We ran hybrid DFT (HSE06) on an O vacancy with added 2 H near the interface of La-doped HfO2/SiO2 on Si(001) (0.2 Å into the amorphous HfO2 from interface 2, the first interface of SiO2 with HfO2) (remark: one site in one model; includes a wider rearrangement of the stack; a lower structure may be missing; the passivant doesn't stay bonded at the defect; its depth differs with its charge; not checked against measurements) and found that its binding energy (positive if bound) relative to 2 separate atoms of interstitial H 4.2 Å into the amorphous HfO2 (Fermi level at the VBM of Si) is -0.30 eV.